DFT results

With r2SCAN+U, we obtain for LiNi3FeO5 [Cm] a volume per atom of 9.0 A^3/atom.